[DFT (r2SCAN)] amorphous InGaZnO4 generated with a cooling rate of 270 K/ps, O atom (bonded to 2 In and 1 Ga; 3.79 Å from the defect) at interstitial H (charge -1; as a hydroxyl; nearest metals Zn at 2.6 Å, In at 2.7 Å, In at 2.7 Å, In at 2.7 Å and In at 2.9 Å) (remark: not checked against measurements; a learned potential made the glass; it may ionize in a larger cell; metals trap two of the electrons, and in HSE06 such forms are almost never as stable as charge +1; without the cell's charged background, about 0.2 eV higher per unit of positive charge; with the core hole its sign may differ): initial-state O 1s binding-energy shift (relative to its element's mean in the defect-free film) = -0.73 eV, initial-state O 1s binding-energy shift (relative to the same atom without the defect) = 0.08 eV